DFT results

MgVGe (#129) | PBEsol+DMFT | largest long-lived d-shell local moment in the paramagnetic state: 0.335 Bohr magnetons | largest instantaneous d-shell moment m$_{inst}$: 1.932 Bohr magnetons
TaSn (#198) | HSE03 | DOS within ~0.2 eV of E$_{F}$: 0.294 states/eV per atom
AsSeCl (P21/m), sheet, 1 layer | r2SCAN+D3(BJ) | formation energy: -0.36 eV per atom
TiMoAlC(11$\bar{2}$0) surface (#186), film 7.5 angstroms in thickness | r2SCAN | WF: 3.62 eV
HfNb$_{2}$VC$_{4}$(100) surface (#139), film 11.1 angstroms in thickness | PBEsol | DOS within ~0.2 eV of E$_{F}$: 0.475 states/eV per atom
CuSbS$_{2}$ (copper antimony disulfide) (#2), neutral S monovacancy (V$_{\mathrm{S}}$) (3-fold site), 32 atoms per supercell, pure elements as reference | PBEsol | ΔE$_{f}$: 1.83 eV
MgHgS$_{2}$(100) surface (#33), film 14.2 angstroms in thickness | HSE06 | calculated direct gap E$_{g}$,dir: 2.541 eV
RhCo(100) surface (#141), film 3.6 angstroms in thickness | PBEsol | calculated energy band gap: 0.00 eV
Cu2HgI4 (P-42m), In substituting for Hg, 1 in 4 | r2SCAN+D4 | total spin magnetic moment of the cell: 0.926 Bohr magnetons | max. atomic spin moment m$_{s}$: 0.228 Bohr magnetons
ZrSnSe$_{4}$ (#36), Br substituting for Se (Br$_{\mathrm{Se}}$) (site 4 of 4), 1 of 24 replaced | rVV10 | substitution energy: -0.69 eV
ZnCd$_{5}$Se$_{3}$Te$_{2}$S (#6) | PBEsol | volumetric mass density: 5.590 g/cm3 | average distance from each atom to its closest neighbor: 2.574 angstrom | lattice parameter a: 7.470 angstrom | lattice constant b: 4.313 angstrom | length of lattice vector c: 10.62 angstrom | lattice angle β of the conventional cell: 90.14 deg
Ca$_{3}$Cu$_{2}$Mn$_{2}$Sb$_{4}$ (#164) | PBEsol+DMFT | largest long-lived d-shell local moment in the paramagnetic state: 3.850 Bohr magnetons | largest instantaneous d-shell moment m$_{inst}$: 3.946 Bohr magnetons
ThCr2Si2-type BaRu$_{2}$As$_{2}$(101) surface (#139), film 7.8 angstroms in thickness | r2SCAN+rVV10 (remark: doubtful: it includes the strain energy of another functional's geometry) | E$_{surf}$: 1.53 J m⁻²
BaP$_{3}$ (#12), Sn substituting for P (Sn$_{\mathrm{P}}$) (3-fold site), 1 of 24 replaced | r2SCAN | substitution energy: 1.24 eV
Au$_{4}$GeSb$_{3}$ (#221), In substituting for Au (In$_{\mathrm{Au}}$) (next to 6 Sb), 1 of 16 replaced | r2SCAN | lattice parameter a: 5.662 angstrom | avg. dopant–NN distance (6 neighbors): 2.977 angstrom | atomic volume change ΔΩ/Ω$_{0}$: 1.506 %
CdSnZn$_{2}$Te$_{4}$ (#82) | HSE06 | cell volume per atom: 34.4 A^3/atom
Cd$_{3}$ZnSTe$_{2}$Se (#6) | PBEsol | cell volume per atom: 28.6 A^3/atom
Sc$_{3}$Zr$_{3}$MnSb$_{2}$ (#189) | HSE06 | DOS within ~0.4 eV of E$_{F}$: 0.605 states/eV per atom | spin polarization near the Fermi level: 48.98 % | max. atomic spin moment m$_{s}$: 3.685 Bohr magnetons
tetragonal silicon disulfide, Pb substituting for Si (Pb$_{\mathrm{Si}}$), dopant: Pb, 12.5% | HSE06 | calculated widest DOS gap near the Fermi level E$_{F}$: 2.676 eV | calculated gap between the highest occupied and lowest unoccupied levels: 2.676 eV
MoOCl$_{3}$ (molybdenum oxytrichloride) (#14), Nb substituting for Mo (Nb$_{\mathrm{Mo}}$), 1 of 8 replaced | HSE06 | calculated widest DOS gap near the Fermi level E$_{F}$: 2.597 eV | calculated gap between the highest occupied and lowest unoccupied levels: 2.597 eV | total spin magnetic moment of the cell: 7 Bohr magnetons | max. atomic spin moment m$_{s}$: 0.470 Bohr magnetons
Rh4Cu (I4/m), (110) surface, 4.2 Å film | r2SCAN+SOC | DOS within ~0.2 eV of E$_{F}$: 2.130 states/eV per atom
In$_{2}$Sb$_{2}$Se$_{3}$Te$_{3}$ (#1) | r2SCAN+D3(BJ) | DOS within ~0.4 eV of E$_{F}$: 0.250 states/eV per atom
MgHg$_{3}$Se$_{2}$Te$_{2}$ (#25), neutral Te monovacancy (V$_{\mathrm{Te}}$) (next to 2 Hg and 2 Mg), 32 atoms per supercell, pure elements as reference | r2SCAN | ΔE$_{f}$: 2.03 eV
CsRbAuP (#40) | PBEsol | electron effective mass m*: 0.43 mₑ